Computed values

crystal & system & method & remark & result \\
\hline
(101)-oriented alpha-cristobalite SiO$_{2}$ with 4.9 Q3 Si-OH surface sites per nm² & band of the rock of CH2 bonded to C and N (mixed with the rock of CH3 bonded to C; the lower in wavenumber of 2 such; 2 modes per cell) at the reacting site after the step O-SiMe3* + SiH2(NEt2)2 → O-SiH2(NEt2)* + SiMe3(NEt2) (earlier: SiMe3(NMe2) binds at O-H and loses NMe2 as HNMe2), cell area 1.6 nm² & rev-vdW-DF2 & not checked against measurements; the product may have lower forms & infrared intensity (per cell, field normal to the surface) 4.0 km/mol \\
Si(100)-(2×1), with one NH2 and one H on each dimer, and every NH2 on the same side of the row & band of the rock of CH3 bonded to C (mixed with the C-C stretch of CH3 bonded to C; the higher in wavenumber of 2 such; 2 modes per cell) at the reacting site after the step N-H* + Hf(NEtMe)4 → N-Hf(NEtMe)3* + HNEtMe, 1.2 nm² cell & DFT-PBEsol & not checked against measurements; the product may have lower forms; rough, from few k-points & infrared intensity (per cell, summed over both in-plane directions) 7.7 km/mol \\
NH$_{2}$/NH-terminated β-Si$_{3}$N$_{4}$(10$\bar{1}$0) (4.5 NH$_{2}$ nm⁻², 4.5 NH nm⁻²) & band of the Si-N stretch of NH bonded to Hf and Si (mixed with the Si-N stretch of NH2 bonded to Si; one mode per cell) at the reacting site after the step N-H* + HfCl4 → N-HfCl3* + HCl, cell area 1.3 nm² & DFT-PBEsol & not checked against measurements; the product may have lower forms; rough, from few k-points & infrared intensity (per cell, summed over both in-plane directions) 37 km/mol \\
amorphous Al2O3 with 7.2 OH per nm² & band of the O-H stretch of weakly hydrogen-bonded OH bonded to Al (one mode per cell) at the reacting site after the step O-H* + HfCl4 → O-HfCl3* + HCl, 1.1 nm² cell & rev-vdW-DF2 & not checked against measurements; one small patch, and a learned potential made the glass; other bonds also changed, which the equation doesn't show; the product may have lower forms & infrared intensity (per cell, field normal to the surface) 0.6 km/mol \\